Simulation summary

Ba₅In (space group P4/mmm, tetragonal) by MACE-MPA-0 (machine-learned potential) (remark: without LO-TO splitting) → maximum zone-center phonon frequency (no LO-TO splitting) 85 cm⁻¹
Sn₂GeSe₃ (space group P3m1, trigonal) by MACE-MPA-0 (machine-learned potential) (remark: doubtful; without LO-TO splitting) → maximum zone-center phonon frequency (no LO-TO splitting) 166 cm⁻¹
FrCs₂I₃Br₆ (space group C2/m, monoclinic) by PET-MAD-S 1.6 (machine-learned potential) (remark: without LO-TO splitting) → maximum zone-center phonon frequency (no LO-TO splitting) 167 cm⁻¹
chalcopyrite CdGeP₂ (space group I-42d, tetragonal), (001) biaxial strain, ε∥ = +1%, ε⊥ = 0 by PBE0 (remark: without LO-TO splitting) → maximum zone-center phonon frequency (no LO-TO splitting) 386 cm⁻¹
TiPdGe (space group P-62m, hexagonal), ε_biax = +3.6% in the (0001) plane by SevenNet-0 (machine-learned potential) (remark: without LO-TO splitting) → maximum zone-center phonon frequency (no LO-TO splitting) 208 cm⁻¹
Au₂HgSiSSe₃ (space group Cm, monoclinic), in the Ag₂HgSiSSe₃ lattice by r2SCAN (remark: without LO-TO splitting) → maximum zone-center phonon frequency (no LO-TO splitting) 476 cm⁻¹
ScZrRuPt (space group F-43m, cubic), ε_biax = +2% in the (001) plane by SOGGA (remark: without LO-TO splitting) → maximum zone-center phonon frequency (no LO-TO splitting) 274 cm⁻¹
VPt (space group P4/mmm), +3% biaxial strain in the (100) plane by HSE12s (remark: without LO-TO splitting) → maximum zone-center phonon frequency (no LO-TO splitting) 210 cm⁻¹
AgAuZnGeTe₄ (space group I-4, tetragonal) by LDA (remark: without LO-TO splitting) → maximum zone-center phonon frequency (no LO-TO splitting) 215 cm⁻¹
Ag₂Sc₂SeSTe₂ (space group P1, triclinic), in the Ag₂In₂SeSTe₂ lattice by SevenNet-0 (machine-learned potential) (remark: without LO-TO splitting) → maximum zone-center phonon frequency (no LO-TO splitting) 279 cm⁻¹
NiAs-type NbS, under uniaxial strain of +2% in the [1-100] direction, other dimensions fixed by HSE06 (remark: without LO-TO splitting) → maximum zone-center phonon frequency (no LO-TO splitting) 383 cm⁻¹
MgHg₂Te₃ (space group Imm2, orthorhombic) by LDA (remark: without LO-TO splitting) → maximum zone-center phonon frequency (no LO-TO splitting) 253 cm⁻¹
NbPt2Cu (space group Pmmm) by r2SCAN (remark: without LO-TO splitting) → maximum zone-center phonon frequency (no LO-TO splitting) 220 cm⁻¹
antiperovskite Ca₃SnO (space group Pm-3m, cubic), -3% strain applied along the [111] axis by r2SCAN (remark: without LO-TO splitting) → maximum zone-center phonon frequency (no LO-TO splitting) 315 cm⁻¹
L21 TiCu₂Al, ε_biax = -1% in the (110) plane by HSE06 (remark: without LO-TO splitting) → maximum zone-center phonon frequency (no LO-TO splitting) 305 cm⁻¹
Y₆BiO₁₂ (space group R-3, rhombohedral) by MACE-MPA-0 (machine-learned potential) (remark: without LO-TO splitting) → maximum zone-center phonon frequency (no LO-TO splitting) 601 cm⁻¹